DFT results

Formula; Symmetry; Case; Theory; Result
Mg3FeLu4; P4/mmm; -; PBEsol+DMFT; "highest long-lived on-site d-electron moment in the paramagnetic (PM) phase 0.431 μ_B; highest instantaneous on-site magnetic moment of the d electrons 1.718 μ_B; m*/m_band 1.098"
HMnOI; Cmc21; -; PBEsol+DMFT; "highest long-lived on-site d-electron moment in the paramagnetic (PM) phase 4.884 μ_B; highest instantaneous on-site magnetic moment of the d electrons 4.895 μ_B"
Al5Ni2Nb; I4/mmm; -; PBEsol+DMFT; "highest long-lived on-site d-electron moment in the paramagnetic (PM) phase 0.073 μ_B; highest instantaneous on-site magnetic moment of the d electrons 1.693 μ_B; m*/m_band 1.085"
Ni3In2Sn3; R-3m; -; PBEsol+DMFT; "highest long-lived on-site d-electron moment in the paramagnetic (PM) phase 0.086 μ_B; highest instantaneous on-site magnetic moment of the d electrons 0.959 μ_B; m*/m_band 1.331"
cubic Laves phase Co2Y; Fd-3m; -1.6% biaxial strain parallel to (111); PBEsol+DMFT; "highest long-lived on-site d-electron moment in the paramagnetic (PM) phase 0.331 μ_B; highest instantaneous on-site magnetic moment of the d electrons 1.479 μ_B; m*/m_band 1.603"
ZrPdF6; R-3; at p = 6 GPa; PBEsol+DMFT; "highest long-lived on-site d-electron moment in the paramagnetic (PM) phase 1.836 μ_B; highest instantaneous on-site magnetic moment of the d electrons 1.878 μ_B"
RhPbNaH6; F-43m; -; PBEsol+DMFT; "highest long-lived on-site d-electron moment in the paramagnetic (PM) phase 0.000 μ_B; highest instantaneous on-site magnetic moment of the d electrons 1.103 μ_B"
Mn3Ge; Pm-3m; under uniaxial strain of +3% in the [001] direction; PBEsol+DMFT; "highest long-lived on-site d-electron moment in the paramagnetic (PM) phase 2.026 μ_B; highest instantaneous on-site magnetic moment of the d electrons 2.667 μ_B"